First-principles data

HfV2Te4 (space group C2/m, #12) by v2-sregTM (remark: not the ground state) -> net moment 0.65 μB/atom
C8H6N2S6 (space group P21/c, #14), at 2 GPa by rVV10 (remark: doubtful: the gap is so narrow that the bands may be inverted) -> mean electron mass 0.40 m_e
GaB3N2P2, sheet, +1% uniaxial strain in its plane, at right angles to a shortest lattice vector by HSEsol (remark: doubtful) -> ionization energy 5.79 eV
TiNi2Al5 (space group P2/m, #10) by DFT (LDA) -> density of states within about 0.2 eV of the Fermi level 0.597 states/eV per atom
Mn2Co3Si (space group Cmmm, #65) by DFT-PBEsol -> volume 10.9 Å³/atom
BaAg2GeSSe3 (space group Cm, #8) by DFT-PBEsol -> volume 25.1 Å³/atom
Zr6O2N (space group P-31m), on the lattice of Zr6C2N by DFT-PBEsol -> bulk modulus 140 GPa
Rb2AgHoF6 (space group P4/mmm, #123) by DFT-r2SCAN -> calculated band gap 0.00 eV
AuPd2NiSn2 (space group P3m1, #156) by PET-OMat-S (machine-learned potential) -> energy of formation -0.30 eV/atom
Sc4Ag2HgAl (space group R-3m, #166) by DFT-r2SCAN -> elastic constant C33 162.6 GPa, elastic constant C44 31.33 GPa, Poisson's ratio (Hill average) 0.328, longitudinal speed of sound in a polycrystal 4.555 km/s, transverse speed of sound in a polycrystal 2.306 km/s, elastic Debye temperature 282.2 K
GaB3N2Sb2 (space group Pm, #6) by rev-vdW-DF2 -> volume 14.5 Å³/atom
ordered SnS0.5Se1.5 (space group P3m1, #156) by r²SCAN+D3(BJ) -> density of states within about 0.2 eV of the Fermi level 0.343 states/eV per atom